Simulation summary

| Crystal | Symmetry | System | Theory | Remark | Result |
|---|---|---|---|---|---|
| reaction Ti(CH3)Cl3* → Ti(CH2)Cl3* + H* on Al-terminated Al3Ti(110) precovered with 7.1 CH3 per nm² | - | 1.4 nm² surface supercell | harmonic transition-state theory on RPBE//rev-vdW-DF2 | an adsorbed state may be short-lived; the layer has a lower arrangement that the search missed; the layer rearranges into a higher form than its reference, and a lower one may exist; the search may have missed a lower arrangement of the layer; the layer is metastable; a lower path may have been missed; may be too fast, as any rise to the separated fragments isn't counted; the reactant is unbound in this method, so this means little | log10(kf/s⁻¹) at 200 °C -22.5; log10(kf/s⁻¹) at 300 °C -16.5; log10(kf/s⁻¹) at 400 °C -12.3 |
| the gas-phase ion-pair formation e⁻ + SnMe3(NMe2) → SnMe3⁻ + NMe2⁺ (rearranged) + e⁻ | - | - | PBE0-D3(BJ)//ωB97X-D3(BJ) | not checked against measurements | thermochemical threshold Eth(0 K) 6.98 eV |
| the reactant complex of the gas-phase ligand exchange MoO(CH3)2Cl2 + Al(CH3)3 → MoO(CH3)3Cl + Al(CH3)2Cl | - | singlet | PW6B95-D3(BJ)//ωB97X-D3(BJ) | not checked against measurements | relative enthalpy ΔH at 298 K (isolated reactants taken as zero) -36.7 kJ/mol |
| a-InGaZnO4 with 6.9 surface OH sites per nm² | - | band of the O-H stretch of OH bonded to Ga (one mode per cell) at the reacting site before the step O-H* + TiCl4 → O-TiCl3* + HCl, 1.2 nm² supercell | PBEsol | not checked against measurements; one small patch, and a learned potential made the glass; rough, from few k-points | IR intensity per cell summed over both in-plane directions 14 km/mol |
| polar o-HfO2 with 6.25% of the cations replaced by Sn | - | in-plane cell vectors of the polar phase's (111) plane scaled by +2% biaxial strain, own orientation of lowest energy, one special quasi-random Hf30Sn2O64 cell | PBEsol | not checked against measurements | min(apc, bpc, cpc) 5.054 Å; bpc (apc ≤ bpc ≤ cpc) 5.075 Å; largest pseudocubic lattice parameter 5.293 Å |
| c-Si | - | Bi_Si-N_i, charge +1, spin 1/2, about Cs symmetry, nucleus: Si with 4 Si at 2.34 to 2.36 Å, 5.73 Å from the atom with the most spin, mean of 2 alike | PBEsol on HSE06 geometries | sensitive to the k-mesh | integrated spin magnetization in the atom's Voronoi volume 0.009 electrons |
| TaC | Fm-3m, cubic | argon trapped by the carbon vacancy, Ar coordinated by 6 Ta and 12 C | r2SCAN | rough, from a coarse k-mesh | trace of the relaxation volume tensor 14.6 Å³ |
| (110) silicon with HfO2 over an interlayer of SiO2 | - | O atom (bonded to 3 Hf at 2.01 to 2.04 Å; 2.2 Å from the defect's centre; 1.3 Å into the amorphous HfO2 from the SiO2/HfO2 interface nearest the channel's upper face) at an O vacancy (charge 0; 0.6 Å into the amorphous SiO2 from the SiO2/HfO2 interface nearest the channel's upper face) in a stack | HSE06 | one small model of the interface | oxygen partial atomic charge (IAO scheme, ground state) -0.71 e |